Simulation summary

vdW-DF2 predicts that BuPO3H2 adsorbed on bare RuO2(110) (coverage 0.85 per nm², reacted: split into C4H10PO3 (on Ru) and H (on O), 1 O-H bond opened) (remark: the same calculation in r2SCAN+rVV10 missed its lab check; other products may be lower) has a reaction energy for chemisorption from the gas, with reaction at the surface (negative = exothermic) of -3.15 eV. HSE06 ΔSCF on r2SCAN+rVV10 geometries predicts that a surface Ga atom (bonded to O and 3 As; 1.4 Å below the surface's top heavy atom; one of 6 alike) of GaAs(110) with coadsorbed OH and H, one on each first-layer Ga and As atom, respectively (remark: its lab check passed, but had no case like this; the surface is metastable, as it has a lower form; its calibration, in a metal, may not carry over) has a Ga 2p3/2 XPS binding energy on the vacuum scale with single-line experimental calibration of 1121.95 eV. r2SCAN+rVV10 gives an isolated Ru adatom on Cu(100) covered with 0.25 ML of S (remark: not checked against measurements; functionals disagree on its spin; the added element's arrangement is assumed) a hopping barrier along the easiest diffusion direction of 1.149 eV. optB88-vdW//rev-vdW-DF2 gives the reaction CC(CF3)O* → CF3CO* + C* on Rh(211) (remark: the same calculation in rev-vdW-DF2 missed its lab check) an E_a from the adsorbed reactant of 1.08 eV. r2SCAN ΔSCF on r2SCAN+rVV10 geometries predicts that an N atom (in C6H21HfN3O4Ta; bonded to 2 C and Hf; one of 3 alike) of the adsorbed product of the step Ta-O-H* + Hf(NMe2)4 → Ta-O-Hf(NMe2)3* + HNMe2 (earlier: TaCl5 binds at O-H and loses Cl as HCl, then H2O replaces the grafted group's Cl with OH, releasing HCl (four times)) on low-cristobalite SiO2 (101) facet terminated by single silanols at 4.9/nm² (coverage 0.61 per nm²) (remark: not checked against measurements; the product may have lower forms) has a N 1s BE shift from N attached to 2 C and one Hf in TDMAHf vapor of 0.16 eV, an initial-state contribution to ΔCEBE(N 1s) w.r.t. N bonded to 2 C and Hf in an isolated Hf(NMe2)4 molecule of 0.73 eV and a N 1s BE shift, final-state part (ref. N bonded to 2 C and Hf in TDMAH gas) of -0.57 eV. B2GP-PLYP-D3(BJ)//ωB97X-D3(BJ) predicts that gaseous Sc(SH) (name: (sulfanyl)scandium) (remark: not checked against measurements; a ground state's spin is unsure) has a VIE of 6.35 eV, an adiabatic ionization potential of 6.36 eV, a vertical electron affinity (VEA) of 0.90 eV and an EA (adiabatic) of 1.04 eV. ωB97M-V//ωB97X-D3(BJ) gives gaseous IrO(OH) (name: hydroxooxoiridium) a cation relaxation energy (E_relaxed − E_neutral geometry) of -0.07 eV and an energy change of the anion on relaxation from the neutral geometry of -0.67 eV. r2SCAN+rVV10 predicts that Al(CH3)2Cl/MgO(100) (clean surface) (coverage 0.71 per nm², intact) has a shortest Cl_ads–Mg_surf bond distance of 2.57 Å, a shortest Al_ads–O_surf bond distance of 1.83 Å, a largest change in aluminum-chlorine bond length on adsorption of 0.107 Å and a largest change in aluminum-carbon bond length on adsorption of 0.037 Å. PBEsol + non-self-consistent spin-orbit coupling on rescaled r2SCAN geometries predicts that niobium arsenide [I41md, #109] (remark: not checked against measurements) has a bulk Sharvin conductance per unit area in the [100] direction at 300 K of 0.0464 ×10¹⁵ S/m². r²SCAN predicts that an In atom (bonded to 5 O; 3.11 Å from the defect) at interstitial H (charge -1; as H on metal; nearest metals Zn at 1.6 Å, Zn at 1.8 Å, Ga at 2.8 Å, Ga at 3.0 Å and In at 3.1 Å) in amorphous InGaZnO4 (cooled at 3 K/ps) (remark: such values missed their lab check, which had only other elements; a learned potential made the glass; usually not the lowest form at this charge; the sign means little, as η is near 1) has an indium-115 quadrupolar coupling C_Q of -221 MHz and a quadrupolar asymmetry of 0.91. PBE0-D3(BJ)//ωB97X-D3(BJ) predicts that the reactant complex of the gas-phase ligand exchange InCl3 + SiH3N(CH3)2 → In(N(CH3)2)Cl2 + SiH3Cl (singlet) (remark: not checked against measurements) has an enthalpy minus the summed enthalpies of the isolated reactants, all at 298 K of -118.5 kJ mol⁻¹. r2SCAN+rVV10 predicts that one Mo atom on free-standing graphene with a six-atom hole (one ring) whose 6 rim atoms each carry one H (where it lands, in a periodic sheet of 72 atoms) has a work function of the face carrying the atom of 3.82 eV. ωB97M-V/C-PCM//B3LYP-D4 predicts that the aqueous cleavage of the Si-Si bond of Si(OH)3-SiH3 (a cluster model of silicon) by water (helped by ethylenediamine) (3 further explicit waters, etchant at 1 mol/L, an alternative to the lowest path found, associative path) (remark: this method missed its lab check) has a Gibbs free energy barrier at 25 °C (largest rise from the reactants or any preceding minimum) of 44.6 kJ mol⁻¹. r2SCAN+rVV10 gives a surface Ir atom (bonded to 9 Ir, and to Cl and Hf of the adsorbate; 0.1 Å above the adsorbate-free surface's top heavy atom) beside the adsorbed product of the step HfCl4 → HfCl3* + Cl* on bare Ir(111) (coverage 0.98 per nm²) (remark: the product may have lower forms) a smallest bonded Ir–Ir distance of 2.70 Å, a longest Ir-Ir bond distance of 2.79 Å, an Ir(surface)-Cl(adsorbate) bond distance of 2.53 Å and an Ir(surface)-Hf(adsorbate) bond distance of 3.15 Å. HSE06 on r2SCAN geometries gives an O atom (bonded to 2 In and 1 Zn; to 3 In and 1 Zn without the defect; 2.57 Å from the defect) at an O vacancy holding one H (charge -1; as H on metal; the missing O was bonded to 2 In and 1 Ga; nearest metals Ga at 1.8 Å, In at 2.2 Å, In at 2.4 Å, Ga at 3.4 Å and Zn at 3.5 Å) in amorphous In-Ga-Zn oxide (In:Ga:Zn = 3:1:2) (remark: such values missed their lab check; a learned potential made the glass; it may ionize in a larger cell; metals trap two of the electrons, and in HSE06 such forms are almost never as stable as charge +1) a ¹⁷O C_Q of 4.80 MHz. r2SCAN+rVV10 predicts that HNEtMe adsorbed on bare monoclinic ZrO2(-111) (coverage 0.75 per nm², intact) has a shortest N_ads–Zr_surf bond distance of 2.44 Å and a largest change in carbon-nitrogen bond length on adsorption of 0.028 Å.